First-principles data

With DFT (PBEsol), we obtain for a single Cu adatom at a close-packed step on vicinal V(110) (remark: the same calculation in r2SCAN+rVV10 missed its lab check on barriers; a lower route may have been missed) a step-descent barrier by exchange, from the upper step edge of 0.500 eV.